Calculated properties

r2SCAN predicts that a Ga atom (bonded to 5 O; 2.92 Å from the defect) at interstitial H (charge +1; as a hydroxyl; nearest metals Ga at 2.3 Å, Ga at 2.6 Å, Ga at 2.7 Å, Ga at 2.7 Å and Ga at 2.9 Å) in Ga2O3 in the amorphous state (remark: such values missed their lab check; a learned potential made the glass) has a ⁷¹Ga quadrupolar coupling constant C_Q of 11.4 MHz and an EFG asymmetry parameter η of 0.62.

LAK on r2SCAN geometries gives a Ga atom (bonded to 4 O; 3.05 Å from the defect) at an O vacancy (charge 0; the missing O was bonded to 4 Ga; nearest metals Ga at 1.9 Å, Ga at 1.9 Å, Ga at 2.4 Å, Ga at 2.8 Å and Ga at 3.1 Å) in In-Ga-O in the amorphous phase (In:Ga at. ratio 1:5) (remark: such values missed their lab check; a learned potential made the glass; includes a lasting rearrangement of the glass) a ⁷¹Ga quadrupolar coupling constant C_Q of 16.2 MHz.

LAK on r2SCAN geometries predicts that a Ga atom (bonded to 4 O and 1 H; to 5 O without the defect; 1.85 Å from the defect) at an O vacancy with one H 3.8 Å away (charge -1; as H on metal; the missing O was bonded to 1 In, 1 Ga and 2 Zn; the metals nearest to the vacant site are Zn at 1.6 Å, In at 1.6 Å, Zn at 2.1 Å, Zn at 2.4 Å and Ga at 2.9 Å) in amorphous InGaZnO_x (In/Ga/Zn molar ratio 1/1/4) (remark: such values missed their lab check; a learned potential made the glass; it may ionize in a larger cell; metals trap two of the electrons, and in HSE06 such forms are almost never as stable as charge +1) has a ⁷¹Ga quadrupolar coupling constant C_Q of -18.4 MHz.

r2SCAN predicts that a Ga atom (bonded to 4 O and 1 H; to 4 O without the defect; 1.86 Å from the defect) at an O vacancy holding one H (charge +1; as H on metal; the missing O was bonded to 2 Ga and 1 Zn; nearest metals Ga at 1.8 Å, Ga at 1.9 Å, Zn at 2.6 Å, Zn at 2.9 Å and Ga at 3.3 Å) in Ga-Zn-O in the amorphous phase (Ga:Zn at. ratio 1:1) (remark: such values missed their lab check; a learned potential made the glass) has a ⁷¹Ga quadrupolar coupling constant C_Q of -21.9 MHz and an EFG asymmetry parameter η of 0.52.

r2SCAN gives a Ga atom (bonded to 4 O; 2.80 Å from the defect) at an O vacancy with one H 2.4 Å away (charge -1; as H on metal; the missing O was bonded to 2 Ga and 1 Zn; the metals nearest to the vacant site are Ga at 1.5 Å, Zn at 1.7 Å, Ga at 2.1 Å, Ga at 2.6 Å and Ga at 2.9 Å) in amorphous Ga-Zn oxide (Ga:Zn = 5:1) (remark: such values missed their lab check; a learned potential made the glass; metals trap two of the electrons) a ⁷¹Ga quadrupolar coupling constant C_Q of -23.0 MHz and an EFG asymmetry parameter η of 0.68.

LAK on r2SCAN geometries gives a Ga atom (bonded to 4 O; 3.39 Å from the defect) at an O vacancy with one H 2.6 Å away (charge -1; as H on metal; the missing O was bonded to 3 Ga; the metals nearest to the vacant site are Ga at 1.4 Å, Ga at 1.6 Å, Ga at 2.2 Å, Ga at 3.4 Å and Zn at 3.4 Å) in amorphous Ga-Zn oxide (Ga:Zn = 2:1) (remark: such values missed their lab check; a learned potential made the glass; metals trap two of the electrons) a ⁷¹Ga quadrupolar coupling constant C_Q of 19.2 MHz.

LAK on r2SCAN geometries gives a Ga atom (bonded to 4 O; 2.39 Å from the defect) at interstitial H (charge +1; as a hydroxyl; nearest metals Ga at 2.3 Å, Ga at 2.4 Å, Zn at 2.5 Å, Zn at 2.6 Å and Ga at 3.1 Å) in amorphous In-Ga-Zn oxide (In:Ga:Zn = 1:4:1) (remark: such values missed their lab check; a learned potential made the glass) a ⁷¹Ga quadrupolar coupling constant C_Q of -7.4 MHz.

r2SCAN predicts that a Ga atom (bonded to 5 O at 1.90 to 2.00 Å) in In-Ga-O in the amorphous phase (In:Ga at. ratio 2:1) (quenched sample no. 7, free of defects) (remark: such values missed their lab check; a learned potential made the glass) has a ⁷¹Ga quadrupolar coupling constant C_Q of 10.4 MHz and an EFG asymmetry parameter η of 0.28.

HSE06 on r2SCAN geometries gives a Ga atom (bonded to 4 O at 1.83 to 1.87 Å) (the higher in coupling of 2 such) in In-Ga-O in the amorphous phase (In:Ga at. ratio 1:2) (quenched sample no. 6, free of defects) (remark: such values missed their lab check; a learned potential made the glass) a ⁷¹Ga quadrupolar coupling constant C_Q of 15.9 MHz.

r2SCAN predicts that a Ga atom (bonded to 4 O; 3.71 Å from the defect) at an O vacancy (charge 0; the missing O was bonded to 2 In and 1 Ga; nearest metals Ga at 1.5 Å, In at 2.4 Å, In at 2.5 Å, Zn at 2.9 Å and Ga at 2.9 Å) in amorphous InGaZnO_x (In/Ga/Zn molar ratio 2/3/1) (remark: such values missed their lab check; a learned potential made the glass) has a ⁷¹Ga quadrupolar coupling constant C_Q of 20.1 MHz and an EFG asymmetry parameter η of 0.28.